{"compound": "wurtzite zinc(II) oxide", "system": "lanthanum dopant on a zinc site (LaZn), charge +1, no free-carrier scattering, 1e20 defects/cm³", "method": "HSE06 (partly with r2SCAN force constants) + T-matrix and Boltzmann transport", "remark": "the same calculation in r2SCAN missed its lab check on dopants that give free carriers", "average mass-only phonon-defect scattering rate at 1.5 THz [ns⁻¹]": 1.7, "average mass-only phonon-defect scattering rate at 2 THz [ns⁻¹]": 9.6, "average mass-only phonon-defect scattering rate at 3 THz [ns⁻¹]": 36, "average mass-only phonon-defect scattering rate at 4 THz [ns⁻¹]": 24}
{"compound": "a-InGaZnO4", "system": "H atom (of a hydroxyl; nearest O at 0.996 and 1.80 Å; its O has Ga at 1.96 Å (which has 5 O), Zn at 2.12 Å (4 O), In at 2.40 Å (5 O)) at interstitial H (charge +1; as a hydroxyl; nearest metals Ga at 2.5 Å, Zn at 2.6 Å, Zn at 2.7 Å, In at 2.7 Å and Zn at 3.1 Å)", "method": "HSE06 on r2SCAN geometries", "remark": "such values missed their lab check, which had only other elements; a learned potential made the glass", "C_Q(²H) [MHz]": 0.207, "quadrupolar asymmetry parameter ηQ": 0.05}
{"compound": "magnesium- and zirconium-codoped wurtzite AlN, with 8.33% and 8.33% of cation sites occupied, respectively", "system": "(0001) film at -2% biaxial strain, one quasi-random Al40Mg4Zr4N48 cell", "method": "r2SCAN+rVV10", "remark": "the same calculation in HSE06 missed its lab check", "computed VBM–CBM gap (counting any defect levels) [eV]": 3.0}
{"compound": "an isolated pair of neutral N and Cs atoms", "system": "lowest electronic state found, head-on collision, by centre-of-mass energy", "method": "scalar-relativistic LDA", "remark": "not checked against measurements", "classical turning point at 1000 eV [angstrom]": 0.4588, "classical turning point at 3000 eV [angstrom]": 0.2948}
{"compound": "OSG (SiCOH) with one methyl group per Si atom (modeled as Si22C22O33H66)", "system": "one CO molecule", "method": "rev-vdW-DF2 on r2SCAN+rVV10 geometries", "remark": "not checked against measurements; the glass is a bond-switching model; may be too low, as a cell with no path isn't counted; in some cells a lower path may be missing, or the top is approximate, as no saddle converged, or what the saddle joins is unconfirmed", "median Ea for permeation (highest transition state on the easiest route through the glass vs. the free gas, n = 4 cells) [eV]": 0.23, "migration barrier from the lowest-energy site to the highest saddle point on the most favorable path through the glass, median across 4 simulation cells [eV]": 0.45}
{"compound": "Cl-adsorbed Al(110) (θ = 13.3 Cl/nm², initially adsorbate-free surface)", "system": "0.90 nm² cell", "method": "r2SCAN+rVV10", "remark": "a rebuilt layer, which a real surface needn't reach", "Bader charge state (average net charge) of newly added Cl attached to 1 Al [e]": -0.81, "mean Cl-Al bond distance for added Cl coordinated to 1 Al [angstrom]": 2.086}
{"compound": "monoclinic gallium(III) oxide", "system": "arsenic dopant on an oxygen site (AsO), charge +2, spin 1/2, on the O site with 3 Ga at a mean 1.91 Å, about C1 symmetry, nucleus: O with 3 Ga at 1.86 to 1.96 Å, 2.66 Å from the atom with the most spin", "method": "PBEsol on HSE06 geometries", "remark": "this charge is never the stable one", "isotropic hyperfine parameter a for ¹⁷O [MHz]": -35.7, "A_dip(¹⁷O) (A∥ = A_iso + 2A_dip) [MHz]": -12.5, "e²qQ/h for ¹⁷O [MHz]": 4.23, "Voronoi spin population of the atom [electrons]": 0.085}
{"compound": "amorphous In-Ga-Zn-O (In:Ga:Zn = 1:1:2)", "system": "Ga atom (bonded to 4 O; to 5 O without the defect; 2.08 Å from the defect) at an O vacancy (charge +2; the missing O was bonded to 2 Ga and 1 Zn; nearest metals Ga at 2.1 Å, Zn at 2.4 Å, Zn at 3.1 Å, Ga at 3.2 Å and Zn at 3.5 Å)", "method": "r²SCAN", "remark": "such values missed their lab check; a learned potential made the glass", "C_Q(⁷¹Ga) [MHz]": 27.2, "quadrupolar asymmetry parameter ηQ": 0.71}